DFT results

HSE06 gives ordered In₀.₂₅Al₀.₇₅Sb₀.₂₅As₀.₇₅ [P3m1, #156] (constrained to the GaAl₃SbAs₃ lattice) a theoretical lowest direct bandgap of 1.213 eV.
r²SCAN-L predicts that HfCuPb [P63/mmc] (on the lattice of HfCuSn) has a theoretical band gap of 0.00 eV.